First-principles data

According to LAK on r2SCAN geometries, a Zn atom (neighbours O at 1.90, 1.95 and 2.06 Å; H at 1.64 Å; nearest metal Zn at 2.82 Å; 1.64 Å from the defect) at an O vacancy holding one H (charge 0; as H on metal; the missing O was bonded to 1 Ga and 2 Zn; nearest metals Ga at 1.8 Å, Zn at 1.9 Å, Zn at 2.1 Å, Zn at 2.8 Å and Zn at 3.8 Å) in amorphous InGaZnO4 of low density (5.24 g/cm³) (remark: not checked against measurements; a learned potential made the glass; it may ionize in a larger cell; the isotropic part lacks core polarization; this form is never the stable one in HSE06) has a ⁶⁷Zn isotropic hyperfine parameter A_iso of 36.4 MHz, a ⁶⁷Zn hyperfine tensor eigenvalue closest to zero of 32.6 MHz, an intermediate-magnitude principal value of the ⁶⁷Zn hyperfine tensor of 34.3 MHz and a principal ⁶⁷Zn hyperfine coupling constant of largest magnitude of 42.4 MHz.